Simulation summary

When the 180° DW on (100) in o-ZrO2 (Pca21) (with the tetragonal pattern kept and the polar layers shifted by half a cell, strained across the polar axis by 0% along a and +3% along b) is calculated with r2SCAN+rVV10 (remark: not checked against measurements), the domain wall formation energy per unit area is 309 mJ/m², the polarization discontinuity across the wall, O retained in its cation tetrahedron is 97.5 μC cm⁻² and the excess thickness due to the domain wall is 12 pm.
When the 180° DW on (010) in o-HfO2 (Pca21) (with the tetragonal pattern reversed and the polar layers shifted by half a cell, at +2% biaxial strain across the polar axis) is calculated with HSE06 on r2SCAN+rVV10 geometries (remark: not checked against measurements), the domain wall formation energy per unit area is 317.2 mJ/m².
When the 180° DW on (010) in o-Hf0.5Zr0.5O2 (Pca21) (with the tetragonal pattern reversed and the polar layers in register, which is locally Pbca, cations ordered in planes that alternate along c) is calculated with r²SCAN (remark: not checked against measurements), the domain wall formation energy per unit area is -19.1 mJ/m², the wall-migration barrier for the entire wall advancing one step, each O staying in its own cation tetrahedron is 527.2 mJ/m² and the polarization discontinuity across the wall, O retained in its cation tetrahedron is 103.7 μC cm⁻².